Computed values

When the gas-phase dissociative electron attachment e⁻ + TeH(iPr) → Te(iPr) + H⁻ is calculated with r2SCAN-D4//ωB97X-D3(BJ) (remark: not checked against measurements; a structure keeps a stray imaginary mode), the thermodynamic energy threshold E_thr at 0 K is 1.99 eV.
We ran PBE0-D3(BJ)//ωB97X-D3(BJ) on the gas-phase ion-pair formation e⁻ + InCl2(AsH3) → InCl(AsH3)⁺ + Cl⁻ + e⁻ (remark: not checked against measurements) and found that its thermodynamic energy threshold E_thr at 0 K is 6.84 eV.